MgSc2Sn2 (P4/mbm), (100) surface, 11.1 Å film by HSE06 => computed bandgap energy 0.00 eV
W3Mo2Ge2Si8 (C2/m) by OFR2 => computed bandgap energy 0.00 eV
Hf5TiN5 (C2/m), (100) surface, 9.4 Å film by r2SCAN+SOC => computed bandgap energy 0.00 eV
CeIrSb (Pnma), (010) surface plane, 9.1 Å film by r2SCAN (remark: doubtful: the gap is so narrow that the bands may be crossed or inverted) => computed bandgap energy 0.07 eV